First-principles data

Cl on O's site in amorphous In-Ga-Zn oxide (In:Ga:Zn = 1:1:2), at an O site originally bonded to Zn at 1.94 Å, Zn at 2.00 Å, In at 2.12 Å, Ga at 2.14 Å; HSE06 (relaxed in HSE06) (remark: a learned potential made the glass; not checked against measurements; one site in one model; includes a lasting rearrangement of the glass); V_O filling energy per ½Cl$_{2}$ (charge 0 vacant, +1 occupied, ε$_{F}$ at the CBM, negative if energy is released): -1.89 eV; V_O filling energy per ½Cl$_{2}$ (charge +2 vacant, +1 occupied, ε$_{F}$ at the CBM, negative if energy is released): -3.09 eV
α-cristobalite SiO$_{2}$(101) slab bearing 4.9 single silanols (≡Si-OH) per square nanometer of surface, band of the Si-O stretch of OH bonded to Si (mixed with the motion of the slab's own bonds; 4 modes per cell) at the reacting site before the step Mg-O-H* + HfCl4 → Mg-O-HfCl3* + HCl (earlier: MgCp2 binds at O-H and loses Cp as CpH, then H2O replaces the grafted group's Cp with OH, releasing CpH), 1.6 nm² cell; r2SCAN+rVV10 (remark: other bonds also changed, which the equation doesn't show); avg. bond length (stretching bonds): 1.637 Å; axial component of the bond's Cartesian interatomic force constant: 25.2 eV/Å²; weight of the assigned motion in the band: 77 %
In-Zn-O in the amorphous phase (In:Zn at. ratio 2:1), O atom (bonded to 3 In and 1 Zn; 3.08 Å from the defect) at an O vacancy (charge 0; the missing O was bonded to 1 In and 2 Zn; nearest metals Zn at 1.7 Å, In at 1.8 Å, Zn at 2.4 Å, In at 3.5 Å and In at 3.5 Å); LAK on r2SCAN geometries (remark: such values missed their lab check; a learned potential made the glass; includes a lasting rearrangement of the glass); C_Q(¹⁷O): 3.23 MHz
an extra Au atom in amorphous Si3N4, charge +2, Fermi level at mid-gap, mean over cells' lowest sites; HSE06 on r2SCAN geometries (remark: not checked against measurements; a learned potential made the glass; charge or spin leaves the guest in some cells; the guest binds to a flaw of the glass in some cells); solution energy referenced to the isolated Au atom: 1.14 eV